| crystal | case | method | remark | O 1s BE shift (initial state only) vs. mean O BE of the defect-free film [eV] | ΔE_B(O 1s, initial state) with respect to the same site in the defect-free cell [eV] |
|---|---|---|---|---|---|
| amorphous In-Ga oxide (In:Ga = 1:5) | O atom (bonded to 3 Ga; 3.23 Å from the defect) at an O vacancy (charge +2; the missing O was bonded to 1 In and 2 Ga; nearest metals Ga at 2.1 Å, In at 2.3 Å, Ga at 3.1 Å, Ga at 3.5 Å and In at 3.6 Å) | DFT (r2SCAN) | not checked against measurements; a learned potential made the glass; without the cell's charged background, about 0.2 eV higher per unit of positive charge; with the core hole its sign may differ | 0.55 | 0.14 |
| amorphous In-Ga oxide (In:Ga = 2:1) | O atom (bonded to 3 In and 1 Ga; 2.66 Å from the defect) at interstitial H (charge -1; as H on metal; nearest metals Ga at 1.6 Å, In at 2.5 Å, In at 2.8 Å, In at 3.0 Å and Ga at 3.2 Å) | DFT (r2SCAN) | not checked against measurements; a learned potential made the glass; usually not the lowest form at this charge; without the cell's charged background, about 0.2 eV higher per unit of positive charge; with the core hole its sign may differ | -0.09 | -0.05 |
| amorphous oxide of Ga and Zn in the atomic ratio 1:2 | O atom (bonded to 1 Ga and 2 Zn; 2.87 Å from the defect) at an O vacancy holding two H (charge 0; as two H on metals; the missing O was bonded to 2 Ga and 1 Zn; nearest metals Zn at 1.7 Å, Ga at 2.3 Å, Ga at 2.3 Å, Zn at 3.4 Å and Ga at 3.4 Å) | DFT (r2SCAN) | not checked against measurements; a learned potential made the glass; with the core hole its sign may differ | 0.22 | 0.14 |
| In2O3 (amorphous) | O atom (bonded to 3 In; 2.67 Å from the defect) at an O vacancy (charge 0; the missing O was bonded to 4 In; nearest metals In at 1.7 Å, In at 2.2 Å, In at 2.3 Å, In at 2.6 Å and In at 3.8 Å) | DFT (r2SCAN) | not checked against measurements; a learned potential made the glass; it may ionize in a larger cell; includes a lasting rearrangement of the glass; with the core hole its sign may differ | 0.03 | 0.38 |